## orthorhombic samarium orthochromite
DFT (PBE) results
shear modulus G: 89 GPa
Young's modulus (Y): 230 GPa

## tetragonal SrK₂P₄O₁₂ (I4̄)
r2SCAN meta-GGA results
shear modulus G: 24 GPa
Young's modulus (Y): 55 GPa